First-principles data

According to r2SCAN, C-site B (site 2 of 2) in hexagonal AuTa4C3 (#194) (with 16.7% boron) has a unit-cell edge length a of 3.150 angstrom, a c lattice constant of 24.30 angstrom, an average distance from the dopant site to its 6 nearest neighbors of 2.230 angstrom and a relative change in mean atomic volume of 0.939 %.
According to PBEsol, Se substituting for S (4-fold site) in BaCe2ZnS5 (I4/mcm) (1 in 20) has a unit-cell edge length a of 7.749 angstrom, a c lattice constant of 13.48 angstrom, an average distance from the dopant site to its 4 nearest neighbors of 2.980 angstrom and a relative change in mean atomic volume of 0.672 %.
According to r2SCAN, Ni-site Mo in orthorhombic nickel monosilicide (#59) (substituted fraction x = 1/16) has a unit-cell edge length a of 3.194 angstrom, a b-axis lattice constant of 3.071 angstrom, a c lattice constant of 4.724 angstrom, an average distance from the dopant site to its 10 nearest neighbors of 2.562 angstrom and a relative change in mean atomic volume of 2.446 %.
According to r2SCAN, rhombohedral Cd7Se6Te (#160) has a unit-cell edge length a of 4.381 angstrom and a c lattice constant of 75.08 angstrom.